Simulation summary

compound  functional  binding energy of the exciton by the Wannier-Mott model [eV]  radius of the exciton by the Wannier-Mott model [Å]
monoclinic Ge2In2O7  the Wannier-Mott model (on r2SCAN's masses and permittivity)  0.232  8.6